Computed values

S on Ge's site next to a vacancy of Ge in diamond-cubic Ge in Fd-3m (at the measured lattice, charge -1, spin 1/2, about Cs symmetry, nucleus: Ge with 4 Ge at 2.45 to 2.49 Å, 4.33 Å from the atom with the most spin, mean of 2 alike) was studied in PBEsol on HSE06 geometries (remark: probably depends on the cell's size; sensitive to the k-mesh; the isotropic part lacks core polarization), where its isotropic ⁷³Ge hyperfine coupling a equals -6.69 MHz and its axial ⁷³Ge hyperfine coupling b (A∥ = a + 2b) equals -1.79 MHz.